At the r2SCAN+rVV10 level, one Cl2 molecule in compacted amorphous SiO2 (at rest in the lowest-energy site of one cell, centered 2.48 Å from the nearest atom of the pristine glass, shortest contact Cl–O 2.78 Å) (remark: the glass is a bond-switching model; for the intact gas, which may also react with the glass) shows a highest harmonic frequency of the guest (host atoms fixed) of 540 cm⁻¹, a 2nd highest harmonic vibrational wavenumber of the guest in the rigid glass of 210 cm⁻¹, a 3rd highest guest harmonic frequency in the frozen-host approximation of 170 cm⁻¹, a 4th highest harmonic vibrational wavenumber of the guest in the rigid glass of 140 cm⁻¹, a 5th highest harmonic vibrational wavenumber of the guest in the rigid glass of 110 cm⁻¹ and a 6th highest harmonic vibrational wavenumber of the guest in the rigid glass of 90 cm⁻¹.